{"compound": "PdPt2P", "space_group": "Cmcm", "method": "r2SCAN", "interband imaginary permittivity ε″ at 0.5 eV": 17, "interband imaginary permittivity ε″ at 0.75 eV": 25, "interband imaginary permittivity ε″ at 1 eV": 31, "interband imaginary permittivity ε″ at 1.25 eV": 29, "interband imaginary permittivity ε″ at 1.5 eV": 26, "interband imaginary permittivity ε″ at 2 eV": 22}
{"compound": "monoclinic SrNaCsCl₄", "space_group": "P2₁/m", "method": "r2SCAN+rVV10", "hull distance [meV atom⁻¹]": 92, "E_coh [eV/atom]": 3.76, "density [g/cc]": 2.86}
{"compound": "monoclinic NpCuTl₂Cl₈", "space_group": "P2/m", "method": "r2SCAN+rVV10", "magnetization M [μB per atom]": 0.00}
{"compound": "RbBiF6", "space_group": "P42/mcm", "method": "HSE06", "computed minimum direct band gap [eV]": 5.47, "computed fundamental gap including spin–orbit effects [eV]": 5.51, "computed direct gap E_g,dir with spin-orbit coupling included [eV]": 5.51}
{"compound": "Cs2RbGdF6", "space_group": "P21/c", "method": "r2SCAN", "EFG tensor eigenvalue V_zz for Cs [×10²¹ V/m²]": -4.03, "cesium electric field gradient (EFG) asymmetry parameter": 0.17, "absolute value of the nuclear quadrupole coupling constant of cesium [MHz]": 0.335, "highest nuclear quadrupole resonance frequency of cesium [MHz]": 0.071, "EFG tensor eigenvalue V_zz for Rb [×10²¹ V/m²]": 1.00, "rubidium electric field gradient (EFG) asymmetry parameter": 0.73}
{"compound": "tetragonal ZnCuNi₂", "space_group": "P4/mmm", "method": "r2SCAN", "resistivity–mean free path product along the worst axis [×10⁻¹⁶ Ω m²]": 14.4}
{"compound": "monoclinic URbSe₂Cl", "space_group": "P2₁/m", "method": "r2SCAN+rVV10", "mean atoms-in-molecules (AIM) basin volume for Rb [Å³]": 28.2, "mean atoms-in-molecules (AIM) basin volume for U [Å³]": 20.8, "mean atoms-in-molecules (AIM) basin volume for Se [Å³]": 37.7, "mean atoms-in-molecules (AIM) basin volume for Cl [Å³]": 37.0}
{"compound": "YAgAl2", "space_group": "Cmcm", "method": "r2SCAN", "nearest-neighbour Al–Al distance [Å]": 2.66, "nearest-neighbour Ag–Al distance [Å]": 2.70, "nearest-neighbour Y–Ag distance [Å]": 3.01}
{"compound": "trigonal Mg₂TlCs₃Br₈", "space_group": "P3̄m1", "method": "r2SCAN+rVV10", "mean atomic volume [A^3/atom]": 39.2}
{"compound": "paracostibite (CoSbS)", "method": "r2SCAN shifted to the HSE06 gap", "refractive index along the a axis at 589 nm": 5.60, "refractive index n along [010] at λ = 589 nm": 5.28, "n_c(589 nm)": 5.91}
{"compound": "SbSe2", "space_group": "Cmcm", "method": "r2SCAN+rVV10", "unscreened intraband plasma energy [eV]": 3.65, "lowest unscreened intraband plasma energy over electric-field directions [eV]": 2.57, "energy of the lowest-lying plasmon [eV]": 6.90, "solar absorptance of an opaque sample [%]": 45, "luminous transmittance T_lum for a 10 nm thin film [%]": 19, "width of the hyperbolic region [eV]": 0.00}
{"compound": "CsNpTiS4", "space_group": "P-1", "method": "HSE06", "computed minimum direct band gap [eV]": 2.47}
{"compound": "Y2IrAgGa4", "space_group": "Amm2", "method": "r2SCAN", "nearest-neighbour Ga–Ga distance [Å]": 2.54, "nearest-neighbour Ir–Ga distance [Å]": 2.63, "nearest-neighbour Ag–Ga distance [Å]": 2.67, "nearest-neighbour Y–Ir distance [Å]": 2.94, "nearest-neighbour Y–Ag distance [Å]": 2.96}
{"compound": "monoclinic ordered LaHf₀.₅Zr₀.₅P₂", "space_group": "P2/m", "method": "r2SCAN", "average Bader charge of La [e]": 1.57, "average Bader charge of Hf [e]": 1.89, "average Bader charge of Zr [e]": 1.83, "average Bader charge of P [e]": -1.71}
{"compound": "hexagonal MnDyO₃", "space_group": "P6₃cm", "method": "r2SCAN+U", "μ_net without 4f moments [μB per formula unit]": 1.33, "magnetization excluding 4f moments [T]": 0.25}
{"compound": "monoclinic HfLa₂Cs₂Se₆", "space_group": "C2/m", "method": "r2SCAN+rVV10", "absolute value of the nuclear quadrupole coupling constant of lanthanum [MHz]": 26.1, "highest nuclear quadrupole resonance frequency of lanthanum [MHz]": 5.60, "EFG tensor eigenvalue V_zz for Hf [×10²¹ V/m²]": 1.80, "hafnium electric field gradient (EFG) asymmetry parameter": 0.84, "absolute value of the nuclear quadrupole coupling constant of hafnium [MHz]": 147, "highest nuclear quadrupole resonance frequency of hafnium [MHz]": 29.0}
{"compound": "V6C2N", "space_group": "P-3m1", "method": "r2SCAN", "plasma energy [eV]": 2.05, "RMS Fermi velocity [×10⁵ m/s]": 1.99, "electrical resistivity times electron MFP [×10⁻¹⁶ Ω m²]": 25.9, "min. plasma freq. [eV]": 1.76, "largest principal value of ω_p [eV]": 2.52, "resistivity–mean free path product along the best axis [×10⁻¹⁶ Ω m²]": 18.0}
{"compound": "orthorhombic BeBa₂O₃", "space_group": "Cmce", "method": "HSE06", "computed VBM–CBM gap [eV]": 4.31}
{"compound": "tetragonal In₂Cu₄TiMg", "space_group": "P4/mmm", "method": "r2SCAN", "average Bader charge of Mg [e]": 1.60, "average Bader charge of Ti [e]": 1.29, "average Bader charge of Cu [e]": -0.67, "average Bader charge of In [e]": -0.10}
{"compound": "monoclinic VNiCsBr₆", "space_group": "C2", "method": "r2SCAN+U+rVV10", "magnetization M [μB per atom]": 0.00}
{"compound": "tetragonal BiAuAg", "space_group": "P4/nmm", "method": "r2SCAN", "nearest-neighbour Ag–Au distance [Å]": 2.89, "nearest-neighbour Au–Bi distance [Å]": 2.94}
{"compound": "tetragonal SnIrNiLaP", "space_group": "P4/nmm", "method": "r2SCAN", "remark": "metallic, and in good metals electrons carry most of the heat", "bulk modulus divided by modulus of rigidity": 1.69, "longitudinal sound velocity v_L [km/s]": 5.09, "shear-wave speed c_s [km/s]": 2.93, "Debye velocity [km/s]": 3.25, "θ_D [K]": 370, "minimal lattice thermal conductivity (k_min) [W/(m·K)]": 0.89}
{"compound": "tetragonal MoW₈", "space_group": "I4/mmm", "method": "r2SCAN", "DOS at the Fermi level (SOC included) [per eV per atom]": 0.36}
{"compound": "monoclinic C₁₈H₁₆N₂S₃", "space_group": "C2/c", "method": "r2SCAN+rVV10", "mean atoms-in-molecules (AIM) basin volume for C [Å³]": 10.1, "mean atoms-in-molecules (AIM) basin volume for H [Å³]": 6.5, "mean atoms-in-molecules (AIM) basin volume for N [Å³]": 15.1, "mean atoms-in-molecules (AIM) basin volume for S [Å³]": 24.6}